Simulation summary

## Ra2PbF6 in Immm
r2SCAN results
m_e*: 0.98 m_e